First-principles data

At the HISS level, NiSi2 (Fm-3m) (+2.25% shear strain between [110] and [001]) shows a calculated E_gap of 0.0 eV.
At the r2SCAN level, monoclinic ordered Al0.6Ga0.4Sb0.4As0.6 (Cm) shows a calculated E_g (direct) of 1.364 eV.
At the LDA level, orthorhombic Ni6BiSb (Cmmm) shows a density of states N(E) averaged over approximately E_F ± 0.2 eV of 0.818 states/eV per atom.
According to PBEsol, monoclinic Ta3MoW2B6 (C2) has a bulk modulus of 325 GPa.
At the LDA level, trigonal MgZn2S3 (P3m1) (+1% biaxial strain in the (0001) plane, other dimensions held) shows a ΔE vs. the undeformed cell of 2.310 meV/atom and an average in-plane normal stress (+ tensile, − compressive) of 1.836 GPa.
At the MACE-MPA-0 (machine-learned potential) level, TaPt5 (C2/m) (+3% biaxial strain in the (001) plane) shows a softest optical mode frequency at q = 0 (negative if unstable) of 74.83 cm^-1.
According to rVV10, monoclinic ordered PSeBr0.75Cl0.25 (Cm) has a calculated E_g (direct) of 0.639 eV.
According to HSE06, rhombohedral TaV2S6 (R-3) has a total magnetic moment per atom of 0.3 μB/atom.
According to r2SCAN, orthorhombic TiAu3 (Fmmm) has a density of states N(E) averaged over approximately E_F ± 0.4 eV of 0.682 states/eV per atom.
According to PBEsol, tetragonal Mg5OSe4 (I-4m2) has an average electron effective mass of 0.19 m_0.
At the r2SCAN level, LaZnGa2 (R-3m) (remark: without LO-TO splitting) shows an ω_max(Γ) of 202 cm^-1.
At the SevenNet-l3i5 (machine-learned potential) level, MgScIrRh (F-43m) shows a bulk modulus of 138 GPa.
At the PET-MAD-S 1.6 (machine-learned potential) level, tetragonal Ti3MoSi2 (P4/mmm) shows an elastic constant C44 of 61.70 GPa and a Poisson's ratio (Voigt–Reuss–Hill average) of 0.338.
At the r2SCAN level, orthorhombic Zr3MoSi2 (Cmmm) shows a density of states N(E) averaged over approximately E_F ± 0.2 eV of 0.665 states/eV per atom.
According to r2SCAN, tetragonal SrAgSeCl (P4/nmm) has a hole effective mass (harmonic mean over directions) of 0.745 m_0.
At the PET-OMat-S (machine-learned potential) level, Ba2MnCo3Sb4 (C222) shows a modulus of rigidity (Hill average) of 25.43 GPa, a Young's modulus (Voigt–Reuss–Hill average) of 63.00 GPa, an ω_max(Γ) of the simulation cell of 247.6 cm^-1, an E_mix (ref. BaCo2Sb2 and BaMn2Sb2, both I4/mmm) of 9.283 meV/atom, a Poisson's ratio (Voigt–Reuss–Hill average) of 0.239 and a speed of sound (longitudinal, polycrystalline) of 3.239 km s⁻¹.
According to HSE06, monoclinic CsRbThBaS4 (P2/m) has a cell volume per atom of 33 Å³ per atom.
According to r2SCAN, tetragonal MnNiGa (I4mm) (remark: doubtful; without LO-TO splitting) has an ω_max(Γ) of 239 cm^-1.
According to r2SCAN, K2AuH5 (I4mm) has a formation energy from the elements of -0.2 eV atom⁻¹.
At the r2SCAN+rVV10 level, TaNbNi (Fmmm) shows a formation energy from the elements of -0.2 eV atom⁻¹.
According to PET-OMAD-S (machine-learned potential), hexagonal ScAgO2 (P63/mmc) (-1% biaxial strain in the (0001) plane) has a cell volume per atom of 13 Å³ per atom.
In the lab, unstrained SiC (3C, F-43m) shows a smallest direct gap of 6.0 eV (298 K). At the DSH level, wurtzite SiC (+3.6% shear strain between [11-20] and [1-100]) shows a calculated E_g (direct) of 5.148 eV.
At the HSE06 level, cubic Hf2CuPd (Fm-3m) shows a formation energy from the elements of -0.3 eV atom⁻¹.
At the MACE-MPA-0 (machine-learned potential) level, SrPb2SnO (P4/mmm) shows a cell volume per atom of 26 Å³ per atom.
At the PET-OMat-S (machine-learned potential) level, tetragonal RhCu2Al (P4mm) (remark: without LO-TO splitting) shows an ω_max(Γ) of 319 cm^-1.
At the PBEsol level, rhombohedral ordered Ta0.6Nb0.4 (R-3m) (on the lattice of Ta3Mo2) shows a softest optical mode frequency at q = 0 (negative if unstable) of 123.5 cm^-1.
At the PBEsol level, hexagonal BaPd3Au2 (P6/mmm) shows a bulk modulus of 116 GPa.
According to r2SCAN+D3(BJ)-ATM, orthorhombic SrCaHgF6 (Imm2) has a ⟨ε_∞⟩ of 2.513 and a n_∞ (orientational average) of 1.585.
According to HSE06, tetragonal TaNi2B2 (I4/mmm) (on the lattice of HfNi2B2) has a calculated E_gap of 0.0 eV.
According to HSEsol, monoclinic ordered Sc2Hf0.5Ti0.5Ir3 (C2/m) (-0.5% biaxial strain in the (100) plane) has a cell volume per atom of 16 Å³ per atom.
According to PBEsol, La7In (Fm-3m) (remark: without LO-TO splitting) has an ω_max(Γ) of 102 cm^-1.
According to r2SCAN, rhombohedral PdAl (R-3m) has an elastic constant C33 of 289.7 GPa, an elastic constant C44 of 46.99 GPa, an ω_max(Γ) of the simulation cell of 279.7 cm^-1, a Poisson's ratio (Voigt–Reuss–Hill average) of 0.359, a speed of sound (longitudinal, polycrystalline) of 5.595 km s⁻¹ and an aggregate shear-wave velocity V_S of 2.624 km s⁻¹.